DFT results

With hybrid DFT (HSE06), we obtain for an In vacancy near the interface of Al2O3 on cation-terminated In0.5Ga0.5As(001) (3.3 Å into the In0.5Ga0.5As from interface 2, the lower cation-terminated (001) face of In0.5Ga0.5As against Al2O3, at a site bonded to 4 As) (remark: one site in one model; the defect moves or rebonds away from this site; includes a wider rearrangement of the stack; not converged with the cell's size; this method missed its lab check; includes rebonding) a configuration-coordinate difference ΔQ between the +3 and -1 charge states of 37.6 amu^½ Å.